Calculated properties

elementary step Al(C2H5)F* + * → Al(C2H5)* + F* on RuAl(100) with Al termination | harmonic transition-state theory on RPBE//rev-vdW-DF2 | log10 of the forward rate constant in s⁻¹ (200 °C) 3.8 | log10 of the forward rate constant in s⁻¹ (300 °C) 5.4 | log10 of the forward rate constant in s⁻¹ (400 °C) 6.5 | log10 of the backward rate constant in s⁻¹ (300 °C, per site at unit coverages) 9.4